AlMe3 adsorbed on bare Si(100), with buckled dimers (p(2×2)), coverage 0.85 per nm², reacted: split into AlC2H6 (on Si) and CH3 (on Si), 1 Al-C bond opened / r2SCAN+rVV10 (remark: this method missed its lab check) / reactive adsorption energy (against half a free Al2Me6 molecule): -2.28 eV